Calculated properties

We ran PBEsol at r²SCAN's lattice on the Mg-vacancy pair (Mg_{Si}–V_{C}) in 4H-SiC (P63mc, no. 186) (4H polytype, charge state -2, point group Cs) and found that its mean distance from Mg to 3 C neighbours (for the defect's Mg) is 2.118 Å.